Computed values

GGA-PBEsol predicts that the (11-20) surface of SrTa2O6 (space group P-31m) (5.3 Å film) has a CBM depth below vacuum of 2.33 eV. DFT-LDA predicts that the (11-20) surface of RbGaPH (space group P3m1) (5.9 Å film) (remark: doubtful: it includes the strain energy of another functional's geometry) has a surface energy γ of 0.61 J m-2. DFT-LDA gives a (010)-oriented surface of monoclinic wolframite ScNbO₄ (17.0 Å slab) an ionization potential of 7.14 eV. r²SCAN predicts that VWIr2 (space group P4/mmm) has a DOS within ~0.4 eV of E_F of 0.751 states/eV per atom. r²SCAN gives a neutral vacancy on the Cu sublattice (V(Cu)) (site 1 of 2) in tetragonal TaRhCu₂ (space group I-4m2) (relative to the pure elements, supercell of 36 atoms) a formation energy of 0.87 eV. GGA-PBEsol gives tetragonal CuAsO₄ (space group I4₁md) a volume per atom of 9.6 Å^3/atom. r²SCAN predicts that a (11-20)-oriented surface of hexagonal NbPtCu (space group P-6m2) (10.8 Å slab) has a vacuum work function of 4.67 eV. HSE gives a (10-10)-oriented surface of hexagonal La₃Rh₂PtSn₃ (space group P-62m) (6.5 Å slab) a vacuum work function of 2.44 eV. MACE-MPA-0 (machine-learned potential) predicts that orthorhombic Ta₃NbRu₆ (space group Amm2) has a formation energy of -0.21 eV atom⁻¹. r²SCAN gives a neutral vacancy on the Al sublattice (V(Al)) (site 3 of 3) in tetragonal InAl₅ (space group P4/mmm) (54 atoms per supercell) a mean radial shift ⟨Δr⟩ of the defect's first neighbours (negative if inward) of -0.050 Å and a maximum change in position of a host atom of 0.119 Å. SevenNet-0 (machine-learned potential) predicts that RhAuIn4 (space group P4/mmm) has a minimum optical phonon frequency ω_min at the Γ point (imaginary modes negative) of 56.79 cm⁻¹. GGA-PBEsol gives Sr2AgGe2 (space group C2/m) a DOS within ~0.2 eV of E_F of 0.403 states/eV per atom, a modulus of rigidity (Hill average) of 29.31 GPa, an E_Hill of 71.26 GPa, a Poisson's ratio (Voigt–Reuss–Hill average) of 0.216, a polycrystalline longitudinal sound velocity of 3.788 km s⁻¹ and an isotropic aggregate V_S of 2.280 km s⁻¹.